Simulation summary

formula, space group, case, method, remark, result
Cs2TlMnCl6, Fm-3m, "(110) surface, 11.2 Å film", HSE12s, -, net moment 0.40 μB per atom
Zr3CoSi3, C2/m, "Ta substitutional on Zr (7-fold site), 1 out of 18", OFR2, doubtful: it includes the strain energy of another functional's geometry, substitution energy 1.12 eV
ScPt6Al, P4/mmm, "Ag substitutional on Pt (next to 4 Al and 8 Pt), 1 out of 24", r2SCAN, -, substitution energy 0.74 eV
Mg5Sc3, I4/mmm, "(100)-oriented surface, 12.6 Å thick", PBEsol, -, work function 3.77 eV
ZnGa4Al5, P2/m, -, HSE06, -, density of states within about 0.2 eV of the Fermi level 0.370 states/eV per atom
Sc3Ru3ZnGa8, Pm-3m, far configuration, HSE06, doubtful: it includes the strain energy of another functional's geometry, interaction energy of the pair (negative for attraction) 0.254 eV
Ca5Zn4Ga, P4/mmm, "(101) surface, 10.6 Å film", r2SCAN, -, work function 3.09 eV
PtNi2Ga, I-4m2, -, LDA, -, density of states within about 0.2 eV of the Fermi level 1.250 states/eV per atom; mean Fermi velocity 2.156 10⁵ m/s